[r2SCAN molecular dynamics] SiC (space group F-43m, No. 216), primary knock-on carbon atom, E_recoil = 22.6 eV, single run, T = 0 K, N = 184 atoms, CN = 4 (Si), PKA direction [1 0.08 0.09], 55° off the PKA→Si bond vector, impact parameter b = 0.5 Å to C 4.3 Å ahead: kinetic energy of the primary knock-on atom at 24.09 fs = 3.15 eV, kinetic energy of the primary knock-on atom at 35.84 fs = 1.18 eV, kinetic energy of the primary knock-on atom at 53.47 fs = 1.29 eV, kinetic energy of the primary knock-on atom at 81.38 fs = 1.24 eV, kinetic energy of the primary knock-on atom at 120.21 fs = 1.23 eV, kinetic energy of the primary knock-on atom at 181.32 fs = 0.46 eV
[r2SCAN molecular dynamics] Si (space group Fd-3m, No. 227), primary knock-on silicon atom, 144-atom simulation box at 0 K, one trajectory at recoil energy 13.1 eV, 4 bonded Si neighbours, knock-on along [-0.46 -1 -0.53] at 60° to the direction towards one of them, Si atom 4.4 Å forward along the recoil axis and 0.8 Å off it: kinetic energy of the primary knock-on atom at 3.57 fs = 12.48 eV, kinetic energy of the primary knock-on atom at 4.79 fs = 12.08 eV, kinetic energy of the primary knock-on atom at 7.28 fs = 11.15 eV, kinetic energy of the primary knock-on atom at 11.22 fs = 9.82 eV, kinetic energy of the primary knock-on atom at 16.85 fs = 8.57 eV, kinetic energy of the primary knock-on atom at 24.45 fs = 6.93 eV